First-principles data

Q: What does r2SCAN meta-GGA give for β-pyrochlore CsOs2O6 (under biaxial strain of -1.5% in the (001) plane)?
A: The density is 7.792 g/cm³, the mean distance to the nearest neighbour is 2.040 Å, the shortest distance from Os to its first shell of neighbours is 1.900 Å, the longest distance from Os to its first shell of neighbours is 1.913 Å and the strain normal to the (001) plane is 1.172 %.

Q: What does HSE06@PBE give for SnHfSiO6 (P2) (at 3 GPa)?
A: The calculated band gap is 5.34 eV.